Formula & Space group & Theory & Total magnetic moment per atom [μB per atom] \\
\hline
Rb$_{2}$CdZn$_{3}$F$_{12}$ & R$\bar{3}$m & r²SCAN & 0.1 \\
C$_{12}$H$_{12}$CoN$_{10}$O$_{2}$ & Aea2 & r²SCAN+rVV10 & 0.1 \\
LiTl$_{4}$Ni$_{4}$O$_{12}$ & P1 & r²SCAN+U & 0.2 \\
RbTcCl6 & R-3m & r²SCAN+rVV10 & 0.2 \\
U$_{2}$Co$_{3}$Si & P6$_{3}$/mmc & r²SCAN & 0.0 \\
YMnFeO5 & Pbam & r²SCAN+U & 0.2 \\
Y$_{4}$Ni$_{3}$FeO$_{12}$ & P$\bar{1}$ & r²SCAN+U & 0.4 \\
CoAu$_{8}$ & I4/mmm & r²SCAN & 0.0 \\
Re$_{2}$OCl$_{8}$ & C2/m & r²SCAN+rVV10 & 0.0 \\
LiBaHgF$_{6}$ & P312 & r²SCAN & 0.1 \\
SrRhPuO$_{6}$ & P$\bar{3}$1c & r²SCAN & 0.0 \\
Rb2BaUSe4 & P2/m & r²SCAN+rVV10 & 0.2 \\
rhodium(IV) fluoride & Fdd2 & r²SCAN & 0.2 \\
PuBr$_{2}$F & P6$_{3}$/mmc & r²SCAN+rVV10 & 1.2 \\
LaFe$_{6}$Si$_{6}$ & P6/mmm & r²SCAN & 0.0 \\
Ti$_{2}$Fe$_{2}$RhPtGa$_{2}$ & P$\bar{4}$m2 & r²SCAN & 0.0 \\
Ti2Pd3Pt & Cmmm & r²SCAN & 0.2 \\
Ti5NbBi2 & P-4m2 & r²SCAN & 0.6 \\
MnNi4Pt7 & P-1 & r²SCAN & 0.8 \\
Sc$_{5}$TiIn$_{2}$ & Amm2 & r²SCAN & 0.6 \\
Rb$_{4}$CuHg$_{3}$F$_{12}$ & I4/mmm & r²SCAN & 0.0 \\
MnInZrS3 & Cmcm & r²SCAN & 0.0 \\
Sc2Ti4O9 & Cc & r²SCAN+U & 0.0 \\
PbEu$_{2}$S$_{3}$ & P$\bar{3}$m1 & r²SCAN+rVV10 & 2.3 \\
CoIn$_{3}$ & Pnma & r²SCAN & 0.0 \\
NaFeUN$_{3}$ & P2$_{1}$/m & r²SCAN & 0.0 \\
AgCuF$_{3}$ & Imma & r²SCAN & 0.2 \\
MgV$_{4}$O$_{8}$ & Pm & r²SCAN+U & 0.5 \\
Rh$_{2}$Pd$_{3}$Pt$_{3}$ & Immm & r²SCAN & 0.6 \\
CoP & Cmc21 & r²SCAN & 0.0 \\
KNa$_{2}$OsO$_{5}$ & Immm & r²SCAN & 0.0 \\
Fe$_{8}$Ge$_{2}$B$_{3}$ & Pmmn & r²SCAN & 1.4 \\